Calculated properties

Task: estimate the HSE06 on r2SCAN+rVV10 geometries result for ferroelectric orthorhombic (Pca2_1) HfO₂ with 3.12% uncompensated oxygen vacancies (per O site) ((111) film at -2% biaxial strain, Hf32O62 cell, uniform polarization reversal through the tetragonal structure) (remark: not checked against measurements).
Answer: ferroelectric switching barrier 54.6 meV per formula unit

Task: estimate the r²SCAN result for Pca2_1 HfO₂:W with 6.25% W and 3.12% charge-compensating vacancies, both on the cation sublattice (no applied stress, one quasirandom Hf₂₉W₂O₆₄ supercell, single-domain homogeneous reversal by way of the T phase (P4_2/nmc)) (remark: not checked against measurements; the tetragonal structure is distorted).
Answer: ferroelectric switching barrier 61.8 meV per formula unit, reaction energy of polarization switching, E_final − E_initial, without dopant rearrangement 3.0 meV per formula unit and c-axis spontaneous polarization, half the polarization change on switching 51.4 μC/cm2

Task: estimate the HSE06 on r2SCAN+rVV10 geometries result for wurtzite AlN with B on 6.25% of the cation sites (stress-free, one quasi-random Al45B3N48 cell, uniform polarization reversal through the layered hexagonal structure) (remark: not checked against measurements).
Answer: ferroelectric switching barrier 264.5 meV per formula unit

Q: What does GGA-PBEsol give for polar orthorhombic (Pca21) HfO₂ with Sr on 3.12% of the cation sites and compensating vacancies on 1.56% of the O sites (σ = 0, Hf₃₁SrO₆₃ SQS (one configuration), homogeneous P reversal through Pbcm, O anions traversing the metal planes) (remark: not checked against measurements)?
A: The ferroelectric switching barrier is 163.8 meV per formula unit, the reaction energy of polarization switching, E_final − E_initial, without dopant rearrangement is -0.1 meV per formula unit and the c-axis spontaneous polarization, half the polarization change on switching is 65.7 μC/cm2.